* tetragonal BiO8V2Y [I-4m2, no. 119]: DFT (r2SCAN) peak center of the strongest Raman line 893 cm^-1, percentage contribution of the strongest mode to the total integrated Raman intensity 36, Raman efficiency (strongest line) 730 ×10⁻⁹ per cm per sr, spectrally integrated Raman efficiency (all bands) 2000 ×10⁻⁹ per cm per sr, average electronic dielectric constant 4.66
* monoclinic B2Ba2CaO6 [C2/m, no. 12], conduction electrons: HSE06 with spin–orbit coupling maximum power factor divided by relaxation time at 300 K 3.9 ×10¹⁰ W/(m K² s), maximum power factor divided by relaxation time at 600 K 11 ×10¹⁰ W/(m K² s), maximum power factor divided by relaxation time at 900 K 18 ×10¹⁰ W/(m K² s)
* L11 CuPt: PBEsol with spin–orbit coupling relative increase in electrical resistivity with temperature at 300 K 0.36 % per K, 77 K resistivity 0.68 μΩ-cm, electrical resistivity ρ at 300 K of a 8 nm wire oriented along the most favourable of the three axes 8.3 μΩ-cm, current-weighted electron mean free path at 300 K 24 nm, Drude scattering time τ at 300 K 29 fs, electron thermal conductivity ke at 300 K (WF law) 180 W/(m K)
* YScO2Te [P21/m], at 300 K: DFT (r2SCAN) 3rd-order/2nd-order force ratio in percent for thermal displacements with classical statistics 14, % of heat-carrying phonon scattering from 4ph processes 5, percentage of κ_lat carried by phonon coherences 3